## α-aluminum oxide, defect pair of a carbon substitutional on oxygen and a zirconium substitutional on aluminum (C$_{O}$–Zr$_{Al}$)
HSE06 hybrid DFT results
remark: C_O–Zr_Al(-3) has rearranged away from the named sites; the host may rearrange around C_O–Zr_Al(-3); another spin is within 0.1 eV
net spin moment (charge -3): 0 μB

## 2H-molybdenum disulphide (P6$_{3}$/mmc, hexagonal), defect pair of a nitrogen substitutional on sulfur and an oxygen substitutional on sulfur (N$_{S}$–O$_{S}$)
r2SCAN meta-GGA results
lowest energy found relative to the nearest pair (charge -1, 4.44 Å apart): 0.10 eV
lowest energy found relative to the nearest pair (charge -1, 4.77 Å apart): 0.12 eV

## alpha-lithia, (111) slab, top layer Li, then O
r2SCAN meta-GGA results
tensile surface stress averaged over directions: 1.7 N/m

## HgCdO2 (R-3m), Hg vacancy, in equilibrium with the phases into which the crystal would decompose
r²SCAN with HSE06 band edges results
remark: further charges may be stable
formation energy with Fermi level at valence band top (charge +2): 0.50 eV
formation energy with Fermi level at valence band top (charge +1): 0.97 eV
formation energy with Fermi level at valence band top (charge 0): 2.78 eV
formation energy with Fermi level at valence band top (charge -1): 4.55 eV
formation energy with Fermi level at valence band top (charge -2): 6.24 eV

## Bi$_{6}$WO$_{12}$ (R$\bar{3}$, rhombohedral), oxygen vacancy (V$_{O}$), site 18f at 0.04 0.2 0.39, in the growth that favours it most
r²SCAN+rVV10 with HSE06 band edges results
remark: further charges may be stable
formation energy with Fermi level at valence band top (charge +2): -2.82 eV
formation energy with Fermi level at valence band top (charge +1): -0.43 eV
formation energy with Fermi level at valence band top (charge 0): 1.28 eV

## C$_{14}$H$_{16}$N$_{2}$O$_{8}$Zn (P$\bar{1}$, triclinic), (010) slab, top layer half a plane of H, then O, from the bulk band edges
r²SCAN+rVV10 results
electron affinity: 3.52 eV

## Mg$_{3}$HfRh$_{4}$ (P4/mmm, tetragonal), (101) slab, top layer half a plane of Rh, then MgHf and, on the other side, top layer half a plane of Rh, then 2 Mg
r2SCAN meta-GGA results
mean surface energy: 2.11 J/m²
mean tensile surface stress averaged over directions: 1.4 N/m

## Ca$_{5}$MgTe$_{6}$ (C2/m, monoclinic), native tellurium interstitial (Te$_{i}$)
r²SCAN+rVV10 with HSE06 band edges results
remark: further charges may be stable
zero phonon line (electron capture at charge +1): 1.90 eV
relaxation energy (electron capture at charge +1): 0.57 eV
emission peak if radiative (electron capture at charge +1): 1.33 eV
emission width at 300 K (electron capture at charge +1): 0.41 eV

## magnesium niobate (P4$_{2}$/mnm, tetragonal), (110) slab, top layer 2 O, then O
r2SCAN meta-GGA results
surface energy: 0.91 J/m2

## YBiO$_{4}$ (P2/c, monoclinic), (001) slab, top layer half a plane of O, then half a plane of O, O and YBi
r2SCAN meta-GGA results
computed gap at face: 1.06 eV

## 4H-silicon carbide, defect pair of an aluminum substitutional on silicon and a vanadium substitutional on silicon
HSE06 hybrid DFT results
transition level above valence band (0/-1): 1.55 eV
transition level below conduction band (0/-1): 1.59 eV
transition level above valence band (-1/-2): 2.57 eV
transition level below conduction band (-1/-2): 0.57 eV

## Sr$_{5}$CaSe$_{6}$ (C2/m, monoclinic), (010) slab, top layer Sr$_{2}$Se$_{2}$, then SrCaSe$_{2}$
r²SCAN+rVV10 results
filled surface states above valence top: 0.47 eV
tensile surface stress averaged over directions: 0.5 N/m